Calculated properties

a mean-field microkinetic model on RPBE//rev-vdW-DF2 (worse than guessing on published processes) run on thermal ALD of MoSi2 on Mo/Si-terminated tetragonal MoSi2(110) from MoF6, then SiH3N(CH3)2, doses: 10 Pa for 2 s then 100 Pa for 10 s, with 5 s purges (remark: this model missed its lab check; some by-products' volatility is assumed; saturation is unsure, as dense layers rebuild the surface; no growth of MoSi2, with solid C favoured; that may be false, as this functional puts deposition too far uphill) finished: net Mo deposition per ALD cycle at 100 °C = 0.091 atoms/nm², net Si deposition per ALD cycle at 100 °C = 0.18 atoms/nm²
a mean-field microkinetic model on r2SCAN+rVV10//rev-vdW-DF2 (worse than guessing on published processes) run on Mo(C6H6)2/SiH4 thermal ALD of Mo5Si3 (Mo(C6H6)2 dosed first) on Si-terminated Mo5Si3(110), doses: 10 Pa for 2 s then 100 Pa for 10 s, with 5 s purges (remark: this model missed its lab check; the model has no sink for the precursor's carbon, so any that stays limits growth; no growth of Mo5Si3, with solid SiC favoured; that may be false, as this functional puts deposition too far uphill) finished: net Mo deposition per ALD cycle at 400 °C = 0.00 atoms/nm², net Si deposition per ALD cycle at 400 °C = 0.00 atoms/nm²